Computed values

Ca3Hf5O3N5 (P4/mmm) by DFT (r2SCAN) => crystal density 9.58 g/cc, energy above the lowest-energy combination of other phases 75 meV/atom, crystal binding energy relative to isolated atoms 6.74 eV/atom, total DOS at the Fermi energy 0.20 per eV per atom
MoO₃ (P-42₁c, tetragonal) by r2SCAN+U => crystal density 4.48 g/cc, energy above the lowest-energy combination of other phases -34 meV/atom [expt.: MoO3 (molybdite, Pnma): density 4.71 g/cm³ (299 K, X-ray density)]
Cs₄Nb₂₀S₄₁ (R3m, rhombohedral) by r2SCAN+rVV10 => crystal density 3.69 g/cc, energy above the lowest-energy combination of other phases 26 meV/atom, crystal binding energy relative to isolated atoms 5.37 eV/atom, total DOS at the Fermi energy 0.37 per eV per atom
TbMoSi (Pmmn, orthorhombic) by DFT (r2SCAN) => crystal density 8.04 g/cc, energy above the lowest-energy combination of other phases 29 meV/atom, total DOS at the Fermi energy 0.56 per eV per atom
UTaC₂ (P6₃/mmc, hexagonal) by DFT (r2SCAN) => crystal density 14.27 g/cc, energy above the lowest-energy combination of other phases 37 meV/atom, crystal binding energy relative to isolated atoms 7.73 eV/atom, total DOS at the Fermi energy 0.62 per eV per atom
InCrNbO₇ (P-3, trigonal) by r2SCAN+rVV10 => crystal density 4.65 g/cc, energy above the lowest-energy combination of other phases 64 meV/atom, crystal binding energy relative to isolated atoms 5.47 eV/atom
Ba₂Ca₃Si₂N₆ (C2/c, monoclinic) by DFT (r2SCAN) => crystal density 4.21 g/cc, crystal binding energy relative to isolated atoms 4.99 eV/atom
MnScTiO₄ (Imma, orthorhombic) by DFT (r2SCAN) => crystal density 4.28 g/cc, energy above the lowest-energy combination of other phases 60 meV/atom, crystal binding energy relative to isolated atoms 6.37 eV/atom
Co₈O₉ (P3m1, trigonal) by r2SCAN+U => crystal density 5.29 g/cc
Li3Y7Ge2S8 (R3m) by DFT (r2SCAN) => crystal density 3.80 g/cc, energy above the lowest-energy combination of other phases 74 meV/atom, crystal binding energy relative to isolated atoms 5.14 eV/atom, total DOS at the Fermi energy 0.28 per eV per atom
TaNiPt2 (Pmmn) by DFT (r2SCAN) => crystal density 18.06 g/cc, energy above the lowest-energy combination of other phases -46 meV/atom, crystal binding energy relative to isolated atoms 6.69 eV/atom, total DOS at the Fermi energy 0.47 per eV per atom
NaSc₂₄Sb₆N₂₁ (P-31m, trigonal) by DFT (r2SCAN) => crystal density 4.69 g/cc, crystal binding energy relative to isolated atoms 5.97 eV/atom, total DOS at the Fermi energy 0.125 per eV per atom
Ba₂Sr₃V₃O₁₃ (P6₃/m, hexagonal) by r2SCAN+U => crystal density 4.32 g/cc, energy above the lowest-energy combination of other phases 34 meV/atom
Ca4SiTe2 (Cc) by DFT (r2SCAN) => crystal density 3.60 g/cc, energy above the lowest-energy combination of other phases 56 meV/atom, crystal binding energy relative to isolated atoms 3.78 eV/atom
Y₂HgMn₄Te₄O₂₄ (P2₁/m, monoclinic) by r2SCAN+U => crystal density 5.61 g/cc, energy above the lowest-energy combination of other phases 4 meV/atom
NaInTe2 (R-3m) by r2SCAN+rVV10 => crystal density 5.49 g/cc, crystal binding energy relative to isolated atoms 2.89 eV/atom
zinc-blende GaP by DFT (r2SCAN) => crystal density 4.12 g/cc, crystal binding energy relative to isolated atoms 3.64 eV/atom [expt.: density 4.138 g/cm³ (zinc blende), cohesive energy 3.65 eV per atom (zincblende)]
Pd5Tl (Pmm2) by DFT (r2SCAN) => crystal density 12.71 g/cc, energy above the lowest-energy combination of other phases 36 meV/atom, crystal binding energy relative to isolated atoms 3.89 eV/atom, total DOS at the Fermi energy 0.94 per eV per atom
NiIrP₆ (Pn-3, cubic) by DFT (r2SCAN) => crystal density 5.80 g/cc, energy above the lowest-energy combination of other phases 37 meV/atom, crystal binding energy relative to isolated atoms 4.51 eV/atom, total DOS at the Fermi energy 0.29 per eV per atom
KCu2SbSe4 (I-42m) by r2SCAN+rVV10 => crystal density 4.87 g/cc, energy above the lowest-energy combination of other phases 116 meV/atom, crystal binding energy relative to isolated atoms 3.23 eV/atom
Ta₉S (P4/mmm, tetragonal) by r2SCAN+rVV10 => crystal density 15.62 g/cc, crystal binding energy relative to isolated atoms 8.01 eV/atom, total DOS at the Fermi energy 0.98 per eV per atom
SrMg₆Al₆Ti₂O₂₀ (R-3, rhombohedral) by r2SCAN+U => crystal density 3.92 g/cc, energy above the lowest-energy combination of other phases 94 meV/atom
GdCrO3 (Pnma) by BEEF-vdW => crystal density 7.40 g/cc [expt.: density 7.662 g/cm³ (perovskite, from unit-cell volume)]
AgCl (P6₃/mmc, hexagonal) by r2SCAN+rVV10 => crystal density 4.81 g/cc, energy above the lowest-energy combination of other phases 69 meV/atom, crystal binding energy relative to isolated atoms 2.83 eV/atom [expt.: AgCl (Fm-3m): cohesive energy 127 kcal/mol, or 2.75 eV per atom; AgCl (face centered cubic, Fm-3m): density 5.56 g/cm³]